First-principles data

caesium zirconate (Cmcm, #63), neutral vacant O site (Va<sub>O</sub>) (3-fold site), 36 atoms per supercell by r²SCAN => calculated maximum gap around the Fermi energy 2.910 eV, calculated E<sub>LUMO</sub> − E<sub>HOMO</sub> 1.468 eV
Au5Cu4Ga2 (C2/m) by PET-OMat-S (machine-learned potential) => shear modulus (VRH average) 19.24 GPa, modulus of elasticity (Hill average) 54.79 GPa, Voigt-Reuss-Hill Poisson ratio ν<sub>VRH</sub> 0.424, aggregate compressional wave velocity V<sub>P</sub> 3.290 km/s, polycrystalline transverse sound velocity 1.196 km/s, θ<sub>D</sub>^el 162.3 K